Task: estimate the HSEsol result for the (001) surface of YAu2 in I4/mmm (13.4 Å film).
Answer: calculated energy band gap 0.00 eV

Q: What does HSE06 hybrid DFT give for the (10-10) MoZr2B6 surface in #191 (13.9 Å film)?
A: The calculated energy band gap is 0.00 eV.